First-principles data

According to r2SCAN+rVV10 with HSE06 band edges, Au(001) on SrO(001) (rock salt structure) has an electron barrier height of 2.96 eV.
At the r2SCAN+rVV10 level, Im-3m Mo(110) on I-42d CuGaSe2(110), fit 2 shows a closest atomic contact across the interface of 2.52 Å and a dipole-induced potential shift at the interface of 0.205 eV.
At the r2SCAN+rVV10 level, MoO3 (100) covered by SrGeO3 (11-1) shows a separation work of 0.288 J m-2, a closest atomic contact across the interface of 2.59 Å and a dipole-induced potential shift at the interface of -0.213 eV.
At the r2SCAN+rVV10 level, MnF2 (100) covered by ferroelectric orthorhombic HfO2 (100) shows a separation work of 0.925 J m-2, a closest atomic contact across the interface of 2.04 Å and a dipole-induced potential shift at the interface of 0.137 eV.